Computed values

* BaSnO3 (R-3): HSE06@PBE calculated band-gap energy 4.34 eV; vs expt.: BaSnO3 (perovskite, Pm-3m): band gap = 3.1 eV
* MnFePtPd (Pmmm, orthorhombic): WC (remark: not the ground state) net spin moment 1.87 μ_B/atom